DFT results

## Ir3Ga (space group No. 225)
PBEsol+SOC results
magnetic moment: 0.02 μB/atom

## NbNi4 (space group No. 166)
DFT (r2SCAN) results
magnetic moment: 0.52 μB/atom

## CoIr4Zn (space group No. 123)
hybrid DFT (HSE06) results
magnetic moment: 0.18 μB/atom

## FeGaIn (space group No. 47)
DFT (r2SCAN) results
magnetic moment: 0.64 μB/atom

## EuCu4Sn2 (space group No. 140)
DFT (r2SCAN) results
magnetic moment: 1.00 μB/atom

## Ni4Rh (space group I4/m)
PBEsol+SOC results
magnetic moment: 0.69 μB/atom

## Fe6BSi2 (space group No. 189)
DFT (PBEsol) results
magnetic moment: 1.33 μB/atom

## Rh2CoPb (space group No. 139), under +3% shear between [001] and [100]
DFT (PBEsol) results
magnetic moment: 0.56 μB/atom

## VC (space group P-6m2)
DFT (PBEsol) results
magnetic moment: 0.28 μB/atom

## LiY2RuO6 (space group No. 14)
hybrid DFT (HSE06) results
magnetic moment: 0.30 μB/atom

## cubic K2ReCl6
HSE12 results
remark: not the ground state
magnetic moment: 0.33 μB/atom

## Fe3CoNi8 (space group No. 65), (001) in-plane biaxial strain of +1.5%
r2SCAN+rVV10 results
magnetic moment: 1.38 μB/atom